{"compound": "Fd-3m YIr2(111) on Pm-3m TbHg(111)", "method": "r²SCAN+rVV10", "work of separation [J m-2]": 4.35, "shortest film–substrate distance [angstrom]": 2.80, "interfacial contact potential [eV]": 0.789}